Simulation summary

Crystal; Space group; Method; Result
β-K2Hg3Ge2S8; -; r2SCAN+rVV10; "highest phonon frequency 428 cm-1; highest longitudinal phonon frequency at gamma 428 cm-1; mean phonon frequency 182 cm-1; Debye temperature of the mean phonon frequency 349 K; widest phonon gap 48 cm-1; zero point energy 33.8 meV/atom"
barium triselenide; Pc; r2SCAN+rVV10; "highest phonon frequency 260 cm-1; highest longitudinal phonon frequency at gamma 260 cm-1"
NaGe2N3; Cmc21; r2SCAN; "highest phonon frequency 996 cm-1; highest longitudinal phonon frequency at gamma 996 cm-1; mean phonon frequency 418 cm-1; Debye temperature of the mean phonon frequency 802 K; widest phonon gap 120 cm-1; zero point energy 77.7 meV/atom"
CaZn(CO3)2; R-3; r2SCAN; "highest phonon frequency 1568 cm-1; highest longitudinal phonon frequency at gamma 1568 cm-1; mean phonon frequency 550 cm-1; Debye temperature of the mean phonon frequency 1056 K; widest phonon gap 306 cm-1; zero point energy 102.3 meV/atom"